First-principles data

HSE06 on r2SCAN geometries run on amorphous form of InGaZnO4, O atom (neighbours Ga at 1.87 Å (which has 5 O), Zn at 1.92 Å (4 O), Zn at 1.96 Å (4 O); 2.66 Å from the defect) at an O vacancy holding two H (charge +1; as two H on metals; the missing O was bonded to 1 Ga and 2 Zn; nearest metals Zn at 1.7 Å, Zn at 2.6 Å, Ga at 3.5 Å, Zn at 3.5 Å and Zn at 3.5 Å) (remark: a learned potential made the glass; this form is never the stable one in HSE06) finished: isotropic ¹⁷O hyperfine coupling = -27.7 MHz, principal ¹⁷O hyperfine value (smallest in size) = -16.5 MHz, principal ¹⁷O hyperfine value (middle in size) = -16.5 MHz, principal ¹⁷O hyperfine value (largest in size) = -50.3 MHz
a mean-field microkinetic model on optB88-vdW//rev-vdW-DF2 (worse than guessing on published processes) run on AB-type thermal ALD process for CoSi2 (A = Co(acac)2, B = SiH3Cl) on CoSi2(111) with Si termination, doses: 10 Pa for 2 s then 100 Pa for 10 s, with 5 s purges, acac: acetylacetonate (remark: this model missed its lab check; growth from the precursor alone may be false; the model has no sink for the precursor's carbon, so any that stays limits growth; saturation is unsure, as dense layers rebuild the surface; no growth of CoSi2, with solid SiO2 favoured; that may be false, as this functional puts deposition too far uphill; not yet steady) finished: net Co growth per cycle (100 °C) = 0.00 atoms/nm², net Si growth per cycle (100 °C) = 0.00 atoms/nm²